Computed values

PBEsol run on Sn2Ni (Pnma, no. 62) finished: elastic Debye temperature θ_D = 222.6 K
DD-r2SCANH run on HgCd5Mg2Te8 (Cm, no. 8), antimony dopant on a tellurium site (site 4 of 6), 6.25% Sb (remark: doubtful: a missing or small moment may come from starting with too little spin, or none) finished: calculated largest energy gap near the Fermi level = 1.363 eV, net magnetic moment of the simulation cell (spin only) = 0.000 μ_B, largest atomic spin magnetic moment = 0.000 μ_B